Calculations on the Sc-C pair (ScHf–CO) in monoclinic HfO2 in P21/c, No. 14 (charge +2, at a 3-fold site of O, C1 symmetry, local vibrational mode: the highest of 2, mainly a stretch of O-C) with HSE06 at r²SCAN's lattice (remark: its lab check passed, but had no case like this) yield a harm. freq. of 1130 1/cm.
With RPBE at r²SCAN's lattice, we obtain for the H-Pd pair (H(i)–Pd(Si)) in Si-I (charge -1, C1 but nearly Cs symmetry, local vibrational mode: the only one, mainly a stretch of Pd-H) (remark: the structure may be metastable in r2SCAN; the ground state's spin is unsure) a harmonic vibrational frequency (64-site supercell, single k-point) of 1755 1/cm.
Calculations on the band of the Si-O stretch of OH bonded to Si (mixed with the motion of the slab's own bonds; bend of OH bonded to Si; one mode per cell) at the reacting site after the step O-H* + SiHCl3 → O-SiHCl2* + HCl on OH-terminated amorphous SiO2 (4.1 OH nm⁻²) (1.5 nm² surface cell) with rev-vdW-DF2 (remark: such values missed their lab check in r2SCAN+rVV10; one small patch, and a learned potential made the glass; the product may have lower forms; less sure, as it couples to atoms that were held) yield a harm. freq. of 938 1/cm.
Calculations on the band of the antisymmetric Si-H stretch of SiH3 bonded to N (one mode per cell) at the reacting site after the step N-H* + SiH3(NiPr2) → N-SiH3* + HNiPr2 on (0001) face of beta-Si3N4 carrying 6.0 NH2 sites and 6.0 NH sites per nm² (1.5 nm² surface cell) with rev-vdW-DF2 (remark: such values missed their lab check in r2SCAN+rVV10; the product may have lower forms) yield a harm. freq. of 2091 1/cm.